{"compound": "YZnAsS", "space_group": "R-3m", "method": "PET-OMAD-S+D3(BJ) (machine-learned potential)", "shear modulus (VRH average) [GPa]": 28.65, "Young's modulus E in the Hill approximation [GPa]": 76.40, "C11 [GPa]": 115.2, "C12 [GPa]": 66.15, "C13 [GPa]": 53.27, "C33 [GPa]": 113.7}